Computed values

| Formula | Space group | Theory | Result |
|---|---|---|---|
| EuSbO₂Br | Cmcm, #63 | r2SCAN meta-GGA | electron DOS effective mass 0.91 mₑ; effective density of states in the conduction band at 300 K 2.2e+19 cm⁻³; energy separation to the next conduction band of the same spin 0.28 eV; energy separation to the opposite-spin conduction band minimum 0.06 eV; energy offset ΔE to the next same-spin valence band 0.00 eV; E_VBM − E_VBM(opposite spin) 2.91 eV |
| quadruple perovskite NdCu₃Fe₄O₁₂ | - | r²SCAN+U | electron DOS effective mass 27 mₑ; effective density of states in the conduction band at 300 K 3.6e+21 cm⁻³; energy separation to the next conduction band of the same spin 0.00 eV; hole effective mass 2.3 mₑ; m*_DOS,h 6.0 mₑ; N_v at 300 K 3.7e+20 cm⁻³ |